## wurtzite AlN, Ni$_{Al}$, spin magnetic moments of 2 and 3 μB in charge states +1 and 0, respectively
DD-r2SCAN + one-dimensional multiphonon theory with HSE06 coupling results
remark: near or past the s-wave limit, so it only shows fast capture; depends on where the coupling is taken; such values missed their lab check badly, and real capture can be far faster
direct multiphonon hole capture cross-section at 300 K, charge state 0: 7.1e-14 cm²